Computed values

DFT-HSE06 predicts that GaGeTe2 (R3m) has a calculated minimum direct energy gap of 0.74 eV.

r2SCAN+rVV10 gives Sr₃Cd₆Sb₄P₂ (C2/m) a me* of 0.17 mₑ.